First-principles data

Formula & System & Functional & Remark & Transition-state energy relative to the separated reactants [eV] & Activation barrier from the adsorbed state [eV] & Change in transition-state energy due to the inhibitor (inhibited − uninhibited, most favorable site on each) [eV] \\
\hline
amorphous Si3N4 with 4.3 NH2 and 4.3 NH per nm² & reaction Ru(chd)(CO)3 → Ru(chd)(CO)2* + CO (Ru(chd)(CO)3 = tricarbonyl(1,3-cyclohexadiene)ruthenium) at a full inhibitor layer of acetylacetone (enol) (bound by Hacac + NH2* → C5H7O2* + NH3; 3.4 per nm²), 1.16 nm² cell & rev-vdW-DF2//r2SCAN+rVV10 & not checked against measurements; from a constrained structure, not a true saddle; its edge-sharing tetrahedra may be unusually reactive; one patch of a glass that a learned potential made; the slab has a lower form & 5.14 & 5.69 & 4.26 \\